Computed values

Within r²SCAN, Pd3Cu2Ga4 [#12] is found to have a mean Bader basin volume (Pd) of 17.1 Å³, a mean Bader basin volume (Cu) of 12.1 Å³ and a mean Bader basin volume (Ga) of 13.0 Å³.
Within r2SCAN+rVV10, TlCdPS4 [#11] is found to have a volume of 23.4 Å³ per atom.
Within r²SCAN, ScTiCu4GaAl [#123] is found to have a quadrupole coupling size (Ti) of 6.48 MHz, a highest NQR line (Ti) of 1.39 MHz, a field gradient Vzz (Cu) of 0.30 ×10²¹ V/m², a field gradient's asymmetry (Cu) of 0.39, a quadrupole coupling size (Cu) of 1.57 MHz and a highest NQR line (Cu) of 0.805 MHz.
Within r²SCAN, stronadelphite (strontium fluorapatite) is found to have a mean electron mass of 0.50 electron masses.
Within r²SCAN, Mg5Au4Ga [#123] is found to have a nearest neighbours (Mg–Au) of 2.80 Å and a nearest neighbours (Mg–Ga) of 2.89 Å.
Ti2Te2S [#11] was studied in r²SCAN, where its states at the Fermi level per eV per atom of its element (Ti 3d) equals 0.88, its states at the Fermi level per eV per atom of its element (Te 5s) equals 0.005, its states at the Fermi level per eV per atom of its element (Te 5p) equals 0.13 and its states at the Fermi level per eV per atom of its element (S 3p) equals 0.058.
TlGeBr3 [#62] was studied in r2SCAN+rVV10, where its theoretical least direct gap with spin-orbit coupling equals 2.48 eV.
Within r²SCAN, Rb2MnH6 [#225] is found to have an electron density of states mass of 18 m_e, an effective density of conduction states at 300 K of 1.9e+21 per cm³, a distance to the next conduction band of its spin of 0.00 eV, a hole mass of 11 m_e, a hole density of states mass of 25 m_e and an effective density of valence states at 300 K of 3.2e+21 per cm³.
ScPd14Cu [#123] was studied in r²SCAN, where its electrons per atom (filled shells, Sc 3d) equals 1.7, its band centre from the Fermi level (filled shells, Sc 3d) equals -2.81 eV, its electrons per atom (filled shells, Pd 4d) equals 9.3, its band centre from the Fermi level (filled shells, Pd 4d) equals -2.54 eV, its electrons per atom (filled shells, Cu 3d) equals 9.8 and its band centre from the Fermi level (filled shells, Cu 3d) equals -1.95 eV.
Within r²SCAN, Sc2CrGa3 [#194] is found to have an electrons per atom (filled shells, Ga 4p) of 2.5 and a band centre from the Fermi level (filled shells, Ga 4p) of -3.23 eV.
Within r²SCAN, Ca3NiCu2Al6 [#166] is found to have a nearest neighbours (Cu–Al) of 2.54 Å, a nearest neighbours (Ni–Al) of 2.67 Å, a nearest neighbours (Ca–Al) of 3.16 Å and a nearest neighbours (Ca–Cu) of 3.16 Å.
SnTcF6 [#148] was studied in r²SCAN, where its Neel temperature equals 3.3 K, its mean field temperature equals 4.2 K, its Curie Weiss temperature equals -7.3 K, its magnon bandwidth equals 0.99 meV, its fastest magnon speed equals 0.78 km/s and its slowest magnon speed equals 0.38 km/s.
CaRhPdAs2 [#119] was studied in r²SCAN, where its resistivity times mean free path along worst axis equals 15.4 ×10⁻¹⁶ Ω m².
Within r²SCAN, SrPd9Sb2 [#141] is found to have a unscreened plasma energy of free electrons of 3.36 eV, a least unscreened plasma energy over polarisations of 2.69 eV, a plasmonic quality −ε1/ε2 at 633 nm of 0.31, a sunlight absorbed by an opaque piece of 36 %, a daylight through a 10 nm film of 24 % and a width of hyperbolic range of 0.00 eV.
Y2IrAu3Ga4 [#115] was studied in r²SCAN, where its interband ε2 (3 eV) equals 12 and its interband ε2 (5 eV) equals 6.8.
Within r²SCAN, ordered Ba0.2Sr0.8Zn [#123] is found to have a plasma frequency of 4.41 eV, a rms Fermi velocity of 5.97 ×10⁵ m/s, a resistivity times mean free path of 16.5 ×10⁻¹⁶ Ω m², a lowest plasma frequency of 3.86 eV, a highest plasma frequency of 4.66 eV and a resistivity times mean free path along best axis of 14.0 ×10⁻¹⁶ Ω m².
tetraindium triselenide [#58] was studied in HSE06, where its theoretical band gap equals 0.60 eV. In the lab, it shows a band gap of 0.65 eV.
Within r2SCAN+rVV10, Ba2AlBiAs [#11] is found to have a field gradient Vzz (Al) of -2.29 ×10²¹ V/m², a field gradient's asymmetry (Al) of 0.05, a quadrupole coupling size (Al) of 8.13 MHz, a highest NQR line (Al) of 2.44 MHz, a field gradient Vzz (Bi) of 34.9 ×10²¹ V/m² and a field gradient's asymmetry (Bi) of 0.51.
Within r2SCAN+rVV10, Fr2CeAg2Te4 [#12] is found to have a mean electron mass of 28.00 electron masses.
ScNiRuZn [#216] was studied in r²SCAN, where its electrons per atom (filled shells, Sc 3d) equals 2.0, its band centre from the Fermi level (filled shells, Sc 3d) equals -2.17 eV, its electrons per atom (filled shells, Ni 3d) equals 8.9, its band centre from the Fermi level (filled shells, Ni 3d) equals -1.67 eV, its electrons per atom (filled shells, Ru 4d) equals 7.8 and its band centre from the Fermi level (filled shells, Ru 4d) equals -1.63 eV.
Ba3Y2O6 [#139] was studied in r2SCAN shifted to the HSE06 gap, where its onset of direct absorption at 1 per μm equals 4.66 eV, its theoretical onset above band gap equals 0.67 eV, its onset of direct absorption at 10 per μm equals 5.41 eV, its direct absorption at 589 nm equals 0.00 per μm and its efficiency of an ideal solar cell 0.5 μm thick by direct absorption equals 0.0 %.
MnFe6Co [#166] was studied in r²SCAN, where its interband ε2 (3 eV) equals 16 and its interband ε2 (5 eV) equals 6.5.
Cs2AuCl [#63] was studied in r2SCAN+rVV10, where its distance to the next valence band equals 2.24 eV.
Within r2SCAN+rVV10, PdH2Br6 [#15] is found to have an energy above hull of 124 meV/atom, a cohesive energy of 2.15 eV/atom and a density of 3.94 g/cm³.
Pt2InBi [#187] was studied in r²SCAN, where its wavelength (dip in reflectance) equals 450 nm and its reflectance (dip in reflectance) equals 53 %.
RbPaH2Cl8 [#2] was studied in r2SCAN+rVV10 shifted to the HSE06 gap, where its refractive index at long wavelengths equals 1.75, its electronic permittivity equals 3.05, its refractive index at 589 nm equals 1.78, its birefringence at long wavelengths equals 0.064, its birefringence at 589 nm equals 0.067 and its Abbe number equals 29.
Ag2HgGeTeSe3 [#8] was studied in r2SCAN+rVV10, where its mean Bader charge (Ag) equals 0.28 e, its mean Bader charge (Hg) equals 0.36 e, its mean Bader charge (Ge) equals 0.88 e, its mean Bader charge (Te) equals -0.18 e and its mean Bader charge (Se) equals -0.54 e.
BaMgZnSn2 [#119] was studied in r²SCAN, where its mean Bader charge (Ba) equals 1.26 e, its mean Bader charge (Mg) equals 1.48 e, its mean Bader charge (Zn) equals -0.09 e and its mean Bader charge (Sn) equals -1.32 e.
Within r²SCAN, LaGdV2O8 [I-4m2] is found to have an electron density of states mass of 0.80 m_e, an effective density of conduction states at 300 K of 1.8e+19 per cm³, a distance to the next conduction band of its spin of 0.63 eV, a distance to the conduction bottom of the other spin of 0.07 eV, a hole mass of 2.8 m_e and a hole density of states mass of 9.5 m_e.
Within r²SCAN, Ca2Pd3Pt [#166] is found to have an electrons per atom (filled shells, Pd 4d) of 9.5, a band centre from the Fermi level (filled shells, Pd 4d) of -2.94 eV, an electrons per atom (filled shells, Pt 5d) of 9.3 and a band centre from the Fermi level (filled shells, Pt 5d) of -3.09 eV.
Within r²SCAN, ScTa5C6 [#12] is found to have a mean Bader charge (Sc) of 1.70 e, a mean Bader charge (Ta) of 2.03 e and a mean Bader charge (C) of -1.98 e.
Mg2SnBi [#123] was studied in r2SCAN+rVV10, where its electrons per atom (filled shells, Sn 5s) equals 1.8, its band centre from the Fermi level (filled shells, Sn 5s) equals -7.13 eV, its electrons per atom (filled shells, Sn 5p) equals 3.3, its band centre from the Fermi level (filled shells, Sn 5p) equals -2.90 eV, its electrons per atom (filled shells, Bi 6s) equals 1.9 and its band centre from the Fermi level (filled shells, Bi 6s) equals -11.31 eV.